DFT results

When 3R-NbSe₂ (-0.5% equibiaxial strain in (0001)) is calculated with rVV10 (remark: without LO-TO splitting), the maximum zone-center phonon frequency (no LO-TO splitting) is 268 cm^-1.
We ran LDA on MoV2S6 (space group R-3) and found that its average DOS within approximately ±0.2 eV of the Fermi level is 0.625 states/eV per atom.